First-principles data

compound	case	theory	remark	result
an extra Cu atom in amorphous La2Hf2O7	charge 0, mean over cells	r²SCAN	not checked against measurements; a learned potential made the glass; charge or spin leaves the guest in some cells	activation barrier for moving 10 Å from the ground-state site 1.44 eV
In-Ga-Zn oxide (amorphous, 1:2:1 metal atomic ratio)	In atom (bonded to 6 O; 2.25 Å from the defect) at an O vacancy holding one H (charge -1; as H on metal; the missing O was bonded to 1 In, 2 Ga and 1 Zn; nearest metals Ga at 1.8 Å, In at 2.0 Å, In at 2.2 Å, Zn at 2.5 Å and In at 3.2 Å)	r²SCAN	not checked against measurements; a learned potential made the glass; the structure isn't a minimum in HSE06; metals trap two of the electrons, and in HSE06 such forms are almost never as stable as charge +1; without the cell's charged background, about 0.2 eV higher per unit of positive charge; with the core hole its sign may differ	initial-state indium 1s core-electron binding energy minus its mean value in the film without defects -0.12 eV; initial-state In 1s core-level shift (CLS) from the same atom's binding energy in the pristine structure 0.28 eV
excess fluorine atom in a-Mo2C	in one cell, at the most stable site, with nearby atoms Mo 2.22, Mo 2.23, Mo 2.23, Mo 2.26 Å away	r²SCAN	a most stable site has a host atom moved to another place, and a lower one may have been missed; a learned potential made the glass	Bader charge on F -0.82 e; estimated partial volume per F atom 9.5 Å^3; largest shift in a host atom's position (one carbon atom) 2.90 Å
restructured, hydroxylated h-La2O3(0001) surface bearing OH, after OH-to-F exchange at 0.8 sites per nm²	reaction OH(surface) + 1/2 F2(g) → F(surface) + 1/2 O2(g) + 1/2 H2(g), 1.20 nm² cell	rev-vdW-DF2//r2SCAN+rVV10	not checked against measurements	mean energy change of the reaction on going from zero to this coverage -1.18 eV
[In(C2H8N2)(OH)(H2O)3]²⁺ in aqueous solution	octahedral, singlet, ligand bound by 2 amine N; ligand, in any protonation state: ethylenediamine	ωB97M-V/SMD//B3LYP-D4 with no outer waters	-	orbital energy of the HOMO -10.851 eV; lowest unoccupied MO energy (orbital may be spatially diffuse) 0.097 eV; continuum solvation energy -913.9 kJ mol⁻¹; magnitude of the dipole moment with the center of mass as origin 9.31 D
clean (100) surface of silicon with p(2×2) ordering of buckled dimers	Cl atom (bonded to Si of the surface) of reacted SiMe2Cl2 (split into C2H6ClSi (on Si) and Cl (on Si)), coverage 0.85 per nm²	PBEsol ΔSCF on r2SCAN+rVV10 geometries	not checked against measurements; other products may be lower	core-level Cl 2p3/2 binding-energy shift (relative to Cl bonded to Si in gaseous SiMe2Cl2) -1.77 eV
gas-phase dissociation BF3(NCMe)⁺ (in loosely held pieces) → BF3 + MeCN⁺	NCMe: acetonitrile	ωB97M-V//ωB97X-D3(BJ)	not checked against measurements	ΔE_diss(0 K) 0.26 eV
Mn replacing Si at a (110) twin boundary in NiSi (MnP-type)	1.47 solute atoms per nm²	LDA + Landauer transport	the same calculation in r2SCAN missed its lab check on pure metals' clean boundaries; what a magnetic solute adds depends strongly on the functional; may not be converged	specific resistance, ↑ spin channel only 2.55 fΩ m²; spin-resolved specific resistance (spin down) 2.69 fΩ m²
OH-terminated α-cristobalite SiO2(101) bearing 4.9 single Si–OH groups per square nanometer	surface O atom (bonded to Si, and to Si of the adsorbate; 0.3 Å below the adsorbate-free surface's top heavy atom) beside the adsorbed product of the step O-Si(nPr)(OMe)2* + H → O-Si(OMe)2* + C3H8 (earlier: Si(nPr)(OMe)3 binds at O-H and loses OMe as MeOH), coverage 0.61 per nm²	r2SCAN+rVV10	the product may have lower forms	d(O–Si) 1.62 Å; d(O–Si_ads) 1.62 Å
aqueous silicon oxynitride etch step in which water breaks the Si-O bond of the model cluster Si(OSiH3)2(NH2)-OSiH3 with the help of H3PO4	3 further explicit waters, etchant at 1 mol/L, associative path	r2SCAN-D4/SMD//B3LYP-D4	this method missed its lab check	product-complex free energy at 25 °C, referenced to the free reactants 4.1 kJ mol⁻¹
amorphous InGaZnO4 (cooled at 3 K/ps)	Ga atom (bonded to 4 O; 3.93 Å from the defect) at interstitial H (charge -1; as a hydroxyl; nearest metals Zn at 2.3 Å, Ga at 2.3 Å, In at 2.5 Å, Ga at 2.8 Å and In at 2.8 Å)	LAK on r2SCAN geometries	such values missed their lab check; a learned potential made the glass; it may ionize in a larger cell; metals trap two of the electrons, and in HSE06 such forms are almost never as stable as charge +1	nuclear quadrupole coupling constant C_Q of ⁷¹Ga -12.1 MHz
the aqueous conversion of [La(C4H4O6)(H2O)7]⁺ (capped square antiprismatic, singlet, ligand bound by 2 carboxyl O, protonated at alcohol O ×2) to [La(C4H4O6)(H2O)6]⁺ (dodecahedral, singlet, ligand bound by 2 carboxyl O, protonated at alcohol O ×2)	balanced by liquid water; ligand, in any protonation state: L-tartrate	PBE0-D3(BJ)/SMD//B3LYP-D4 with no outer waters	not checked against measurements	standard Gibbs energy change (ΔG°, 25 °C) -9.5 kJ mol⁻¹
a-HfO2 slab with 6.7 surface OH per nm²	methoxo(methyl)bis(methylcyclopentadienyl)hafnium adsorbed on a full inhibitor layer of (dimethylamino)trimethylsilane (bound by SiMe3(NMe2) + H* → SiC3H9* + C2H7N; 2.5 per nm²), less one molecule per cell,, 1.19 nm² cell	transition-state theory on HSE06-D3(BJ)//r2SCAN+rVV10	not checked against measurements; one patch of a glass that a learned potential made; with estimated vibrations	Arrhenius activation energy Ea,des for desorption of the intact molecule, T = 250 °C 1.27 eV; log10[k_des,mol (s⁻¹)] at 150 °C 3.6; log10[k_des,mol (s⁻¹)] at 250 °C 6.5; log10[k_des,mol (s⁻¹)] at 350 °C 8.5
C-type Y2O3	substitutional Ga impurity at the Y site (Ga_Y), on the 8a site with 6 O neighbours at a mean 2.28 Å	r2SCAN with HSE06 band edges	such peaks were too low in GaN	luminescence band maximum for radiative capture of a hole by the defect with charge -2 2.80 eV
a-Al2O3 (F coverage: 7.2 nm⁻²)	reaction F* + aniline → NHPh* + HF, 1.11 nm² cell	optB88-vdW//r2SCAN+rVV10	r2SCAN+rVV10 missed its lab check on barriers; one patch of a glass that a learned potential made; the slab has a lower form	ΔETS (vs. separated reactants) 0.20 eV
amorphous In-Ga-Zn oxide (In:Ga:Zn = 2:1:1)	Zn atom (bonded to 4 O; to 5 O without the defect; 2.02 Å from the defect) at an O vacancy (charge 0; the missing O was bonded to 1 In, 1 Ga and 1 Zn; nearest metals Ga at 1.4 Å, In at 1.8 Å, Zn at 2.0 Å, In at 3.6 Å and In at 3.8 Å)	r²SCAN	not checked against measurements; a learned potential made the glass; with the core hole its sign may differ	initial-state zinc 1s core-electron binding energy minus its mean value in the film without defects 0.46 eV; initial-state Zn 1s core-level shift (CLS) from the same atom's binding energy in the pristine structure 0.74 eV
clean Ru(0001)	reaction [C2H3O2]* + Hf(NEtMe)4 → NEtMe* + [C2H3O2]Hf(NEtMe)3* (Hf(NEtMe)4 = tetrakis(ethylmethylamido)hafnium) at a full inhibitor layer of acetic acid (bound by AcOH → C2H3O2* + ½ H2; 7.6 per nm²), less one molecule per cell,, 1.57 nm² cell, gas at 10 Pa	transition-state theory on rev-vdW-DF2//r2SCAN+rVV10	not checked against measurements; from a constrained structure, not a true saddle; the final products' energy is unknown; with estimated vibrations	log10 of the net rate per site in s⁻¹ at 150 °C, ignoring competing reactions -37.6; log10 of the net rate per site in s⁻¹ at 250 °C, ignoring competing reactions -31.8; log10 of the net rate per site in s⁻¹ at 350 °C, ignoring competing reactions -27.8
P-doped silica glass (PSG, atomic P/Si = 1/8, Si32P4O74 supercell)	one CO2 molecule	r2SCAN+rVV10	not checked against measurements; the glass is a bond-switching model	solution energy at the most stable site (relative to the free gas, negative if bound, median of 5 cells) -0.49 eV; median of the minimum-energy-site solution energies of 5 cells (ZPVE included, free gas as reference, negative means bound) -0.47 eV
elementary step MoO(NH)Cl4* → MoO(NH)Cl3* + Cl* on β-Mo2N(001) (Mo/N termination)	-	rev-vdW-DF2	-	length of the breaking Mo-Cl bond in the transition state 2.95 Å; magnitude of the TS imaginary frequency with the slab atoms held fixed 23 cm-1; Bader charge on the adsorbate in the transition state (net) -2.49 e; ΔZPE‡ (forward) -0.01 eV
bare Cu(111)	RuO4 adsorbed on a full inhibitor layer of hexanethiol (bound by HexSH → C6H13S* + ½ H2; 6.1 per nm²), less one molecule per cell,, 1.48 nm² cell, gas at 10 Pa	transition-state theory on r2SCAN+rVV10	not checked against measurements; with estimated vibrations	log10 θeq of the intact molecule at 250 °C, neglecting reactions 0.0
reaction SiCl(CH3)3(g) + Si2H6(g) → CH3SiCl(CH3)SiH3(g) + SiH3CH3(g)	-	PW6B95-D3(BJ)//ωB97X-D3(BJ)	not checked against measurements	enthalpic barrier at 298 K from infinitely separated reactants along the singlet reaction path 310.4 kJ mol⁻¹
the reaction Ti(N(CH3)2)N* + H* → TiN* + HN(CH3)2* on N/Ti-terminated TiN(100)	-	rev-vdW-DF2	the saddle is only one stage's, and another may be higher; DFT didn't follow the whole path	length of the breaking Ti-N bond in the transition state 2.67 Å; length of the forming N-H bond in the transition state 1.04 Å; magnitude of the TS imaginary frequency with the slab atoms held fixed 158 cm-1; Bader charge on the adsorbate in the transition state (net) -0.11 e; ΔZPE‡ (forward) 0.17 eV
gas-phase reaction SiCl3(OPh) → SiCl3 + OPh	-	a collision-limit estimate on ωB97M(2)//PBE0-D3(BJ)	not checked against measurements	log10 of an upper bound on the high-pressure rate constant in s⁻¹ at 200 °C -26.4; log10 of an upper bound on the high-pressure rate constant in s⁻¹ at 300 °C -18.3; log10 of an upper bound on the high-pressure rate constant in s⁻¹ at 400 °C -12.6
amorphous In-Zn oxide (In:Zn = 5:1)	O atom (bonded to 2 In and 2 Zn; 3.62 Å from the defect) at interstitial H (charge +1; as a hydroxyl; nearest metals In at 2.4 Å, Zn at 2.5 Å, In at 2.6 Å, Zn at 2.9 Å and In at 3.2 Å)	r²SCAN	not checked against measurements; a learned potential made the glass; without the cell's charged background, about 0.2 eV higher per unit of positive charge; with the core hole its sign may differ	initial-state oxygen 1s core-electron binding energy minus its mean value in the film without defects 0.37 eV; initial-state O 1s core-level shift (CLS) from the same atom's binding energy in the pristine structure 0.01 eV
N_O defect in a-In-Ga-O (In/Ga = 3/1)	mean over sites	DD-PBE0	a learned potential made the glass; not checked against measurements, and a related check on crystals missed	(-/+) level's depth below the conduction band minimum 0.79 eV; (-/+) level relative to the valence band maximum 2.22 eV
Si2N2O with an amorphous structure	reaction Si-N + NH3 → Si-NH2 + H-N of one molecule with one Si-N bond, mean over 3 typical bonds	rev-vdW-DF2 on r2SCAN+rVV10 geometries	barely checked against measurements; a learned potential made the glass; probably about 0.2 eV too low, to judge by coupled cluster on molecules; at some sites the attacked bond doesn't fully break; at some sites a higher saddle may lie on the way	transition-state energy relative to the gas-phase molecule and pristine glass 2.67 eV
reaction CH2CHCH2* + O* → CH2CCH2* + OH* on the Ir(111) surface	-	harmonic transition-state theory on r2SCAN+rVV10//rev-vdW-DF2	the same calculation in rev-vdW-DF2 missed its lab check on barriers	log10 k_fwd (s⁻¹ per site, unit coverages) at 200 °C -1.7; log10 k_fwd (s⁻¹ per site, unit coverages) at 300 °C 0.8; log10 k_fwd (s⁻¹ per site, unit coverages) at 400 °C 2.6; log10 of the backward rate constant in site⁻¹ s⁻¹ at 300 °C and unit coverages 2.4
pair of neutral Li and Ge atoms in vacuum	lowest electronic state found, head-on collision, by centre-of-mass energy	scalar-relativistic ωB97M-V	not checked against measurements	distance of closest approach at 1000 eV 0.2718 Å; distance of closest approach at 3000 eV 0.1616 Å
bare, unpassivated (001) surface of the C54 polymorph of TiSi2	intact adsorbed EtOH, coverage 0.64 per nm²	r2SCAN on r2SCAN+rVV10 geometries	the thin slab distorts; the surface is metastable, as it has a lower form	work function (WF) of the surface with the adsorbed species 3.18 eV
H⁺-consuming complexation of aqueous [TaO(OH)3(H2O)2] by HSO4⁻ yielding [Ta(SO4)(OH)3(H2O)2] and H2O	ligand, in any protonation state: sulfate	ωB97M-V/SMD//B3LYP-D4 with 12 explicit outer waters plus a DLPNO-CCSD(T) correction found without them	not checked against measurements, and ωB97M-V/SMD's mean absolute error on binding constants is 1.8 log units	common logarithm of the reaction equilibrium constant at 25 °C 0.2
4H-SiC(0001), with one OH on each top Si atom	etch step (*C)3Si(OH) + HCl(g) → (*C)2SiCl(OH) + *CH (HCl breaking the Si-C back bond), 0.98 nm² cell	r2SCAN+rVV10	this method missed its lab check on barriers; on the hexagonally stacked one of this polytype's two terraces	ΔE‡ relative to the adsorbed reactants 3.76 eV; transition state energy ETS referenced to the free reactants 3.41 eV; activation energy of the reverse reaction 0.66 eV
gaseous SiMe2F(NHSiMe3)⁺	doublet, cation of: fluorodimethyl(trimethylsilylamino)silane	ωB97X-D3(BJ)	-	F-Si-N angle (at the central atom) 102 degrees